Simulation summary

A Mo atom (in F5Mo; bonded to 5 F, and to Pt of the surface) of the adsorbed product of the step MoF6 → MoF5* + F* on clean Pt(111) (at a coverage of 0.94/nm²) was studied in r2SCAN on r2SCAN+rVV10 geometries (remark: the program warned about the relaxation's electronic state; the product may have lower forms), where its initial-state Bader charge of Mo (no core hole) equals 2.80 e, its QTAIM charge of Mo in the presence of the core hole, including the hole's charge equals 2.35 e and its screening electrons gained by the adsorbate with the core hole (Bader count, which overstates charge transfer) equals 1.21.
Within DFT (r2SCAN), vacancy-assisted Mo migration in cubic W [Pm$\bar{3}$n, no. 223] (substituting for W, as a complex with a vacant W site) is found to have a Bader charge on Mo at the saddle point of 0.09 e, a transition-state molybdenum magnetic moment of 0 Bohr magnetons, a V$_{rel}$ (saddle point) of -6.3 Å³ and a shortest Mo-W interatomic distance at the saddle point of 2.50 Å.
A surface Mo atom (bonded to 10 Mo, and to 2 C and Hf of the adsorbate; 0.3 Å above the adsorbate-free surface's top heavy atom) beside intact adsorbed HfCp(NMe2)3 on clean Mo(110) (at a coverage of 0.89/nm²) was studied in r2SCAN on r2SCAN+rVV10 geometries (remark: partly dissociated, with a bond stretched by over 18%), where its initial-state Bader charge of Mo (no core hole) equals 0.31 e and its QTAIM charge of Mo in the presence of the core hole, including the hole's charge equals -0.16 e.
Within r2SCAN on r2SCAN+rVV10 geometries, a Mo atom (in ClMoO2; bonded to 2 O and Cl, and to S of the surface) of the adsorbed product of the step S-H* + MoO2Cl2 → S-MoO2Cl* + HCl on (2×1)-reconstructed Ge(100) surface with one Ge–SH and one Ge–H per dimer, all Ge–SH on the same side of the row (at a coverage of 0.78/nm²) (remark: the product may have lower forms) is found to have an initial-state Bader charge of Mo (no core hole) of 2.28 e.